First-principles data

Within DFT-PBEsol, HfAgZn (No. 187) is found to have a ρλ figure of merit for basal-plane transport of 21.89 10⁻¹⁶ Ω m² and a (ρλ)_c of 5.806 10⁻¹⁶ Ω m².